Calculated properties

[DFT (PBE)] tetragonal SrCu2B2O6 (space group No. 140), +3% biaxial strain parallel to (100) (remark: not the ground state; doubtful): ε_zz (z normal to the (100) plane) = -1.425 %
[DFT (PBE)] alpha-gallium, +3.6% biaxial strain parallel to (100): ε_zz (z normal to the (100) plane) = -3.796 %